Computed values

Within rMS-RPBEl, Ti substituting for Zr in Zr (space group Fm-3m) (1 in 27) (remark: doubtful: it includes the strain energy of another functional's geometry) is found to have an energy of substitution of 0.23 eV.
Within HSEsol, the Ta2AlScO8(100) surface (space group Cmmm) (slab thickness = 9.7 Å) is found to have an ionization energy of 7.14 eV.
Within HSE06, the Bi4AuPd(010) surface (space group P2_1/c) (slab thickness = 6.8 Å) is found to have a calculated band gap of 0.00 eV.
A neutral scandium interstitial (Sc_i) in Sc2MgBr6 (space group C2/m) (pure-element reservoirs, 27-atom supercell) was studied in rev-vdW-DF2 (remark: doubtful: it includes the strain energy of another functional's geometry), where its defect formation enthalpy ΔH_f equals 1.53 eV.
the SiSn(100) surface (space group C2) (8.5-Å-thick slab passivated with hydrogen) was studied in PBEsol, where its ionization energy equals 4.94 eV.
Within optPBE-vdW, the Sn2Nb(101) surface (space group I4/mcm) (slab thickness = 4.3 Å) (remark: doubtful: it includes the strain energy of another functional's geometry) is found to have a surface formation energy of 0.92 J/m^2.
Sc4AsSe4 (space group I4/m) was studied in BEEF-vdW, where its E_form equals -1.55 eV atom⁻¹.
A neutral Ge vacancy (site 3 of 8) in Sn5Ge8C (space group Cm) (42-atom cell, from the pure elements) was studied in PBEsol (remark: doubtful), where its defect formation enthalpy ΔH_f equals 0.64 eV.
Within PBEsol, neutral interstitial krypton (Kr_i) in Mg3Si2 (space group P4/mbm) (simulation box of 40 atoms) is found to have an average DOS within approximately ±0.4 eV of the Fermi level of 0.294 states/eV per atom.
CsAu2As (space group Cmcm) was studied in r2SCAN, where its E_form equals -0.45 eV atom⁻¹.
Within HSE06, a nitrogen atom occupying a carbon lattice site (N_C) (next to 3 Nb and 3 V) in VNb4TaC3 (space group P3m1) (1 of 12 replaced) is found to have an energy of substitution of -1.08 eV.
A (100) film of Au2InSn (about 8 Å thick ({11-20} on the underlying hexagonal axes), with Bi for the outermost In) was studied in PBEsol, where its average nearest-neighbor distance equals 2.809 Å, its out-of-plane distance between the outermost atoms equals 6.971 Å and its nearest-neighbour distance from a substitution site to the rest of the slab equals 2.915 Å.
A neutral C vacancy in MgCo6GaC2 (space group Fm-3m) (40-atom cell, from the pure elements) was studied in PBEsol, where its defect formation enthalpy ΔH_f equals 0.90 eV.
An indium atom occupying a zirconium lattice site (In_Zr) in m-ZrO2 (1 of 16 replaced) was studied in PBEsol (remark: doubtful), where its total spin moment m_s of the cell equals 0.368 μ_B and its maximum site-projected spin moment equals 0.037 μ_B.
An indium atom occupying a mercury lattice site (In_Hg) in HgCd3Te4 (space group Amm2) (1 of 4 replaced) was studied in r2SCAN, where its calculated largest gap near E_F equals 0.532 eV and its calculated energy gap between occupied and unoccupied states equals 0.000 eV. When Cd0.75Hg0.25Te (alloy, F-43m) is measured, the optical gap is 1.03 eV (film, electrodeposited, annealed at 300 C, optical absorption).
the Al5Ag(10-10) surface (space group P-3m1) (slab thickness = 12.4 Å) was studied in PET-OMAD-S (machine-learned potential), where its surface formation energy equals 1.04 J/m^2.